Task: estimate the PBE+D3(BJ) result for P-AuBr (-0.75% uniaxial strain along [100]).
Answer: strain energy per atom 0.071 meV/atom and σ (uniaxial, tension positive) -0.139 GPa

Task: estimate the DFT-PBE result for SrHfCO [R3m] (-2.4% biaxial strain in the (0001) plane).
Answer: strain energy per atom 17.21 meV/atom and average in-plane stress (tensile positive) -7.735 GPa

Task: estimate the PET-MAD-S 1.6 (machine-learned potential) result for SrCa₂F₆ [P3̄m1] (-3.6% biaxial strain in the (0001) plane).
Answer: strain energy per atom 15.66 meV/atom and average in-plane stress (tensile positive) -4.948 GPa

Q: What does SevenNet-l3i5 (machine-learned potential) give for PtAuIn₂Ge₂ [R3̄m] (-0.8% uniaxial strain along [11-20])?
A: The strain energy per atom is 0.150 meV/atom and the σ (uniaxial, tension positive) is -0.268 GPa.

Q: What does MACE-MPA-0 (machine-learned potential) give for Ni2In-type MnNiGe (+3% uniaxial strain along [1-100], other dimensions held)?
A: The strain energy per atom is 8.235 meV/atom and the σ (uniaxial, tension positive) is 6.495 GPa.

Task: estimate the PET-OMat-S (machine-learned potential) result for collapsed tetragonal CaFe₂As₂ (-2.4% biaxial strain in the (110) plane).
Answer: strain energy per atom 10.34 meV/atom and average in-plane stress (tensile positive) -4.425 GPa

Q: What does DFT-PBEsol give for BaCaHf₂O₆ [Pm] (+0.75% uniaxial strain along [010])?
A: The strain energy per atom is 0.526 meV/atom and the σ (uniaxial, tension positive) is 1.621 GPa.

Task: estimate the MACE-MPA-0 (machine-learned potential) result for FePtPdNi [Pmmm] (+2% uniaxial strain along [010]).
Answer: strain energy per atom 2.793 meV/atom and σ (uniaxial, tension positive) 3.344 GPa

Q: What does PET-OMat-S+D3(BJ) (machine-learned potential) give for Mg₄CdZnAs₄ [Pm] (-1% biaxial strain in the (100) plane)?
A: The strain energy per atom is 1.263 meV/atom and the average in-plane stress (tensile positive) is -1.008 GPa.

Task: estimate the PET-MAD-S 1.6 (machine-learned potential) result for Hf₂GeSiTe₂ [P4̄m2] (+1% biaxial strain in the (001) plane) (remark: doubtful: it relaxed to a cell whose proportions differ from the given one's by over 8%).
Answer: strain energy per atom 2.495 meV/atom and average in-plane stress (tensile positive) 1.694 GPa

Q: What does PET-MAD-S 1.6 (machine-learned potential) give for Sr2HfTiO6 [I4/m] (+0.8% biaxial strain in the (110) plane)?
A: The strain energy per atom is 1.889 meV/atom and the average in-plane stress (tensile positive) is 2.917 GPa.

Q: What does PBE+D3(BJ) give for MgSnO₂ [Imma] (-1.2% uniaxial strain along [010])?
A: The strain energy per atom is 1.629 meV/atom and the σ (uniaxial, tension positive) is -2.604 GPa.